Simulation summary

formula & case & theory & remark & calculated Eg(Γ) of the product cell [eV] \\
\hline
amorphous InGaZnO4 & reaction In-O + HBr → In-Br + H-O of one molecule with one In-O bond, at one 2.19 Å bond picked for a low transition state, with the attacked In bonded to 6 O, and the leaving O to 1 Zn and 3 In at angles of 93°, 98° and 128° to the bond & r2SCAN+rVV10 & a learned potential made the glass; the molecule falls apart with no barrier; the attacked bond doesn't fully break & 1.40 \\